Within GW (G0W0 from r2SCAN), Ba3Ga2O6 [I4/mmm] is found to have a calculated E_gap of 2.66 eV.

InPdPt2 [P4/mmm] was studied in DFT-r2SCAN, where its number of electrons in occupied 5d states per Pt atom equals 9.0, its occupied Pt 5d band center relative to the Fermi level equals -2.89 eV, its number of electrons in occupied 4d states per Pd atom equals 9.3, its occupied Pd 4d band center relative to the Fermi level equals -2.77 eV, its number of electrons in occupied 5s states per In atom equals 1.1 and its occupied In 5s band center relative to the Fermi level equals -6.22 eV.

NaLi2Mn(CO3)(PO4) [P-1] was studied in r2SCAN+U, where its calculated smallest valence-to-conduction band separation at the same k-point equals 4.33 eV.

Within DFT-r2SCAN, Heusler ZnCo2Ge is found to have a number of electrons in occupied 3d states per Co atom of 8.1, an occupied Co 3d band center relative to the Fermi level of -1.83 eV, a number of electrons in occupied 3d states per Zn atom of 9.9, an occupied Zn 3d band center relative to the Fermi level of -7.73 eV, a number of electrons in occupied 4s states per Ge atom of 1.4 and an occupied Ge 4s band center relative to the Fermi level of -10.15 eV.

Within r2SCAN+U, V2F7 [P21] is found to have an average volume per atom of 14.2 Å3/atom.

Within DFT-r2SCAN, Mg3Pd2Ga2 [R-3m] is found to have a second-order elastic constant C11 of 182 GPa, a second-order elastic constant C12 of 93.8 GPa, a second-order elastic constant C13 of 35.0 GPa, a second-order elastic constant C33 of 128 GPa, a second-order elastic constant C44 of 33.3 GPa and a second-order elastic constant C14 of 3.8 GPa.

Within DFT-r2SCAN, Ir8Rh2Ni [C2/m] is found to have a ⟨q_Bader⟩(Ni) of 0.35 e, a ⟨q_Bader⟩(Rh) of 0.11 e and a ⟨q_Bader⟩(Ir) of -0.07 e.

ThRuHg [Cmcm] was studied in DFT-r2SCAN, where its number of electrons in occupied 6d states per Th atom equals 2.8, its occupied Th 6d band center relative to the Fermi level equals -2.51 eV, its number of electrons in occupied 5f states per Th atom equals 0.7, its occupied Th 5f band center relative to the Fermi level equals -1.68 eV, its number of electrons in occupied 4d states per Ru atom equals 7.4 and its occupied Ru 4d band center relative to the Fermi level equals -2.17 eV.